DFT results

When 1T-zirconium disulfide is calculated with r2SCAN+D4, the mean electron effective mass is 0.74 electron masses.
When sodium orthoborate in Pnnm, no. 58 is calculated with DFT-r2SCAN, the density is 2.55 g/cm³, the energy above competing phases is 6 meV/atom and the cohesive energy is 4.70 eV/atom.